Computed values

| Compound | Space group | System | Method | Remark | Result |
|---|---|---|---|---|---|
| Al4GaInY2 | P4/mmm, tetragonal | - | LDA | - | average DOS within approximately ±0.4 eV of the Fermi level 0.353 states/eV per atom |
| WC-type niobium mononitride | P-6m2, hexagonal | Y_Nb center, 1 in 18 | HISS | - | average DOS within approximately ±0.4 eV of the Fermi level 0.206 states/eV per atom |
| Ru6TaTi | P4/mmm, tetragonal | C_i^{×} center, 32-atom cell, from the pure elements | PET-OMat-S (machine-learned potential) | - | E_form -0.58 eV |
| nickel(IV) oxide | P63mc, hexagonal | sheet, 1 layer | r²SCAN+D3(BJ) | - | EA 6.91 eV |
| In6AlAs2Sb5 | Cm | neutral Sb-on-In antisite (site 5 of 6), 42-atom cell | GGA-PBEsol | doubtful: it relaxed to a cell whose proportions differ from the given one's by over 8% | net spin magnetisation per cell 0.168 μB; largest local spin magnetic moment μ_spin 0.023 μB |
| CGe3Sn2 | Imm2, orthorhombic | - | LDA | - | cell volume per atom 20.9 Å^3/atom |
| AgAuMgTi(110) surface | F-43m, cubic | 4.6 Å film | r²SCAN+rVV10 | - | γ_surf 1.40 J m-2 |
| Ba2SiSnZn2(11-20) surface | P-6m2, hexagonal | 9.0 Å film | HISS | - | calculated band-gap energy 0.56 eV |
| Cs2Pt3S4 | Fmmm | neutral Pt-on-S antisite, 36-atom cell, from the pure elements | SevenNet-l3i5 (machine-learned potential) | - | E_form 2.55 eV |
| Ni3Ti2(001) surface | Cmcm, orthorhombic | 6.4 Å film | HSE | - | average DOS within approximately ±0.2 eV of the Fermi level 0.467 states/eV per atom |
| AgGaMg2S4(100) surface | I-42m, tetragonal | 5.7 Å film | GGA-PBEsol | - | γ_surf 0.85 J m-2 |
| N2O6Zn | Pa-3, cubic | - | LDA | - | calculated width of the largest electronic gap close to E_F 3.340 eV; calculated highest occupied to lowest unoccupied eigenvalue gap 3.340 eV |
| HfZrTaS6 | P312 | - | HSE12s | - | calculated band-gap energy 0.00 eV |
| Ag2Mg6Rh | P-3m1, trigonal | O_i^{×} center, 36-atom cell, from the pure elements | SevenNet-l3i5 (machine-learned potential) | - | E_form -4.12 eV |
| CoGeMn | P63/mmc, hexagonal | W_Ge center, 1 in 12 | PBEsol+DMFT | - | maximum PM-phase persistent d-shell moment 2.796 μB; max. d-shell μ_inst 3.126 μB |
| AgMo3 | Cmmm, orthorhombic | Ag_Mo^{×} center (8-fold site), 36-atom cell, Mo-rich | PET-OMat-S (machine-learned potential) | - | E_form 1.17 eV |
| Ca2Nb3O8 | C2/m, monoclinic | Sb_Nb center (site 2 of 2), 1 in 6 | GGA-PBEsol | - | average DOS within approximately ±0.4 eV of the Fermi level 0.257 states/eV per atom |
| TaNbMnB4 | Imm2 | (010) surface, 6.4 Å film | GGA-PBEsol | - | average nearest-neighbor distance ⟨d_NN⟩ 1.970 Å; vertical distance between the film's topmost and bottommost nuclei 4.807 Å; minimum nearest-neighbour distance 1.729 Å |
| PdIn | Pm-3m | - | MS-B86bl | - | average DOS within approximately ±0.4 eV of the Fermi level 0.333 states/eV per atom |
| Al5Ru6W | Cmmm, orthorhombic | - | r²SCAN | - | cell volume per atom 13.5 Å^3/atom |
| Bi2Se2Te(100) surface | Immm, orthorhombic | 8.5 Å film | LDA | - | ionization potential (IP) 5.36 eV |
| PdSe | P42/m | Ge substituting for Se, 1 in 16 | PET-MAD-S 1.6 (machine-learned potential) | - | energy of substitution 0.93 eV |
| Ag2Gd(101) surface | I4/mmm, tetragonal | 13.7 Å film | HSE | - | average DOS within approximately ±0.2 eV of the Fermi level 0.457 states/eV per atom; near-E_F spin polarization 3.88 %; largest local spin magnetic moment μ_spin 7.280 μB |
| In3Lu3Se4Te2 | P1, triclinic | - | PET-OMAD-S (machine-learned potential) | - | polycrystalline transverse sound velocity 1.406 km s⁻¹; Debye temperature Θ_D from the average sound velocity 153.5 K |